First-principles data

CrNbF₆ (No. 139)
functional: DFT (PBE)
site magnetic moment (max.): 3.00 μ_B
μ_0M: 0.00 T